## freestanding (-101)-oriented monoclinic ZrO2 (P21/c) thin film with a thickness of 8 cation layers, with 3 × (O replaced by NH) on each face per 35 Å² cell
HSE06 on r2SCAN+rVV10 geometries results
remark: not checked against measurements; sensitive to the arrangement of H
absolute vacuum-level difference between the two surfaces: 0.01 eV
ionization energy shift with respect to the bare film (referenced to the bulk band edge, average of both faces): -1.23 eV

## freestanding (-111)-oriented monoclinic Hf0.5Zr0.5O2 (P21/c) thin film with a thickness of 5 cation layers, Hf and Zr in alternate planes, with 3 HCl taken up on each face per 44 Å² cell
r2SCAN on r2SCAN+rVV10 geometries results
remark: not checked against measurements; sensitive to the arrangement of H
absolute vacuum-level difference between the two surfaces: 0.00 eV

## a free-standing (112) film of 6 cation layers cut from anatase (I41/amd) TiO2, with 4 H2O taken up on each face per 29 Å² cell
LDA on r2SCAN+rVV10 geometries results
remark: not checked against measurements; some molecules are loosely bound and turn easily; sensitive to the arrangement of H
absolute vacuum-level difference between the two surfaces: 0.00 eV

## free-standing α-Al2O3(10-10) slab (corundum, R-3c) with 12 cation layers, indexed on a 4.8 × 4.8 × 13.0 Å cell, with 6 HF taken up on each face per 62 Å² cell
PBEsol on r2SCAN+rVV10 geometries results
remark: not checked against measurements; sensitive to the arrangement of H
absolute vacuum-level difference between the two surfaces: 0.00 eV